HSE06 + SOC predicts that InxGa1−xAs (x = 0.125)/Al0.5Ga0.5As0.75Sb0.25, strained to GaAs (001) has an electron barrier from the first layer into the second of 0.449 eV, a hole barrier from the first layer into the second of -0.0938 eV, a calculated first layer's gap of 1.09 eV and a calculated second layer's gap of 1.44 eV. a dielectric-dependent hybrid + SOC predicts that PbSnO3/BaZrxGe1−xO3 (x = 0.75), strained to NdScO3 (001) (remark: this method failed a lab check: barrier for electrons) has an electron barrier from the first layer into the second of 1.62 eV. a dielectric-dependent hybrid + SOC gives β-(AlxGa1−x)2O3 (x = 0.25)/β-Al1.5In0.25Ga0.25O3, strained to β-Ga2O3 (−201) an electron barrier from the first layer into the second of 0.685 eV, a calculated first layer's gap of 5.41 eV and a calculated second layer's gap of 6.25 eV. HSE06 + SOC gives HgxZn1−xTe (x = 0.6875)/Zn0.125Cd0.125Mg0.75S0.125Te0.875, strained to CdTe (001) an electron barrier from the first layer into the second of 1.29 eV, a hole barrier from the first layer into the second of 0.789 eV, a calculated first layer's gap of 0.176 eV and a calculated second layer's gap of 2.26 eV. HSE06 + SOC gives In0.25Ga0.75As0.75Sb0.25/AlAs1−xSbx (x = 0.6875), strained to InP (001) an electron barrier from the first layer into the second of 0.673 eV, a hole barrier from the first layer into the second of 0.117 eV, a calculated first layer's gap of 0.534 eV and a calculated second layer's gap of 1.32 eV. HSE06 + SOC gives In0.625Al0.0625Ga0.3125As/In0.8125Al0.1875P on InP(001) an electron barrier from the first layer into the second of 0.561 eV, a hole barrier from the first layer into the second of 0.485 eV, a calculated first layer's gap of 0.630 eV and a calculated second layer's gap of 1.68 eV. a dielectric-dependent hybrid + SOC gives PbHfxGe1−xO3 (x = 0.25)/NaSbO3, strained to LaAl0.5Ga0.5O3 (001) (remark: this method failed a lab check: barrier for electrons) an electron barrier from the first layer into the second of -1.15 eV. a dielectric-dependent hybrid + SOC predicts that PbGeO3/NaSbO3 on La0.5Y0.5GaO3(001) (remark: this method failed a lab check: barrier for electrons) has an electron barrier from the first layer into the second of 1.14 eV.